Computed values

slab of Si(110) whose top-layer atoms are each capped with one F, etch step (*Si)(*SiF)SiF2 + F2(g) → (*Si)SiF3 + *SiF2 (F2 breaking the Si-Si chain bond; once the site has reacted with 1 F2), cell area 1.25 nm²
functional: HSE06-D3(BJ)//r2SCAN+rVV10
remark: r2SCAN+rVV10 missed its lab check on barriers; a ligand bridges two atoms, which the equation doesn't show; a lower path may exist; for an etchant aimed at that atom, though a free one may go elsewhere; the molecule's second half may instead land elsewhere or escape
energy barrier for the reverse reaction: 7.06 eV

polar Pca2₁ phase of HfO2 with 6.25 cat.% Sn, coherent with the (001) plane of the polar phase at 0% biaxial strain, in its own most stable orientation, one SQS supercell (Hf30Sn2O64)
functional: r2SCAN
remark: not checked against measurements
ΔE relative to the polar Pca2_1 film: 0.0 meV per formula unit

SiO2 on a 4H-SiC(1-100) substrate, C atom (bonded to 4 Si at 1.82 to 2.00 Å; 2.0 Å from the defect's centre; 0.3 Å into the 4H-SiC from the interface) at a Si dangling bond (backed by three C) (charge -1; at the interface) in a stack
functional: PBEsol ΔSCF on HSE06 geometries
remark: atoms' shifts narrowly missed their lab check; one small model of the interface
C 1s XPS chemical shift from the mean binding energy in the defect-free 4H-SiC interior: -0.77 eV
initial-state contribution to the C 1s core-level shift relative to the mean line position inside defect-free 4H-SiC: -0.89 eV
final-state term of ΔBE(C 1s) vs. avg. BE inside defect-free 4H-SiC: 0.12 eV

Ta2AlC (space group P63/mmc), iridium hopping between interstitial positions
functional: r2SCAN
remark: not checked against measurements
migration barrier within the (001) plane: 0.50 eV
upper bound on the barrier to 3D long-range migration, E_m: 10.25 eV
formation energy of the highest transition state for Ir migration, referenced to bulk Ir: 0.92 eV

bare hexagonal La2O3(0001), band of the antisymmetric Mo-O stretch of O bonded to La and Mo (2 modes per cell) at the reacting site after the step MoO2Cl2 → MoO2Cl* + Cl*, 1.2 nm² cell
functional: r2SCAN+rVV10
remark: the product may have lower forms
average bond length for the stretching mode: 1.763 Å
interatomic force constant along the bond axis, from the Cartesian Hessian: 33.6 eV/Å²

the reaction Ru(cyclo[C(CH(CH3)2)CHCHC(CH2)CHCH])(tmm)* → Ru(tmm)* + cyclo[C(CH(CH3)2)CHCHC(CH2)CHCH]* on Ru(0001), tmm: trimethylenemethane
functional: harmonic transition-state theory on optB88-vdW//rev-vdW-DF2
remark: the same calculation in rev-vdW-DF2 missed its lab check on barriers; an adsorbate's ring lies on the surface, and has nearly left its metal; close to its periodic image, so may depend on the cell's size; the barrier may be too low, as DFT didn't follow the whole path
base-10 logarithm of the forward reaction rate constant in s⁻¹ at 200 °C: 6.6
base-10 logarithm of the forward reaction rate constant in s⁻¹ at 300 °C: 7.5
base-10 logarithm of the forward reaction rate constant in s⁻¹ at 400 °C: 8.2

amorphous indium gallium oxide with an atomic In:Ga ratio of 1:5, nearest metal to an H on metal at an O vacancy holding two H (charge +2)
functional: r2SCAN ΔSCF
remark: not checked against measurements; a learned potential made the glass; without the cell's charged background, about 0.2 eV higher per unit of positive charge; some sites include a lasting rearrangement of the glass
average Ga 2p binding energy shift for 9 sites occupied by Ga, with respect to the Ga average in the defect-free film: 0.23 eV
minimum Ga 2p core-level binding-energy shift over 9 Ga sites (relative to the Ga mean in the defect-free film): -0.09 eV
Ga 2p core-level binding energy shift relative to the Ga average in the defect-free film (maximum over 9 sites where the atom is Ga): 0.56 eV
Ga 2p core-level shift (CLS) from the mean Ga 2p binding energy of the defect-free film, averaged over the 4 sites with 3 O and 1 H nearest neighbours: 0.35 eV
Ga 2p core-level shift (CLS) from the mean Ga 2p binding energy of the defect-free film, averaged over the 5 sites with 4 O and 1 H nearest neighbours: 0.13 eV

gaseous SnMe(OMe)3, name: trimethoxo(methyl)tin
functional: binary-encounter-Bethe (BEB) theory on G0W0 levels//ωB97X-D3(BJ)
remark: not checked against measurements
electron energy at the ionization cross section maximum: 78 eV

baddeleyite-type HfO2, pair made of niobium replacing hafnium and fluorine replacing oxygen, charge-state-specific ground-state geometry
functional: r2SCAN
remark: the pair may not be bound; not checked against measurements
lowest diagonal component of the elastic dipole tensor in its principal axes, for charge state +2 and a Fermi level at the valence band edge (positive if it swells the crystal): -10.2 eV
P_2 (principal elastic dipole components ordered P_1 ≤ P_2 ≤ P_3, positive = expansive), q = +2, E_F = E_VBM: 0.1 eV
most positive principal value of the elastic dipole tensor for charge state +2, Fermi level pinned at the VBM (positive for an expansive defect): 0.3 eV

amorphous gallium zinc oxide with an atomic Ga:Zn ratio of 1:1, O atom (bonded to 1 Ga and 2 Zn; 3.68 Å from the defect) at an O vacancy (charge 0; the missing O was bonded to 3 Ga; nearest metals Ga at 1.6 Å, Ga at 1.7 Å, Ga at 2.4 Å, Zn at 3.0 Å and Zn at 3.4 Å)
functional: LAK on r2SCAN geometries
remark: such values missed their lab check; a learned potential made the glass
NQCC C_Q for ¹⁷O: -4.09 MHz

Si–Si scission by aqueous HF/H3O⁺ in Si(SiH3)2F-SiH3 (Si cluster model), microsolvated by 3 additional H2O, c(preassociated etchant) = 1 mol/L, associative path
functional: PBE0-D3(BJ)/SMD//B3LYP-D4
remark: this method missed its lab check
free energy of activation ΔG_act (25 °C, max. rise from reactants or any prior minimum): 137.1 kJ/mol
log10 of the reaction rate per bond in 1/s from the Eyring equation at 25 °C with the preassociated etchant complex at 1 M: -11.2

transition state of the gas-phase protolysis Ni(dmap)2 + N2H4 → Ni(NH2NH)(dmap) + Hdmap, singlet path; Hdmap: 1-dimethylamino-2-propanol, dmap: 1-dimethylamino-2-propoxide
functional: ωB97X-D3(BJ)
remark: spin-contaminated
bond-breaking Ni···O distance: 1.96 Å
order of the breaking nickel-oxygen bond from Mayer analysis: 0.53
bond-breaking H···N distance: 1.40 Å
order of the breaking hydrogen-nitrogen bond from Mayer analysis: 0.34
forming Ni–N bond length: 1.94 Å
MBO(Ni···N) for the bond being formed: 0.68